Computed values

According to HSE06, the francium gold protactinium telluride FrAuPaTe3 (space group Cmcm) has a calculated band gap of 1.6 eV. At the HSE06 level, the francium tantalum bromide FrTaBr6 (space group C2/c) shows a calculated minimum direct band gap of 3.02 eV, a calculated SOC-corrected band gap of 2.72 eV and a calculated lowest direct energy gap with spin–orbit effects of 2.77 eV.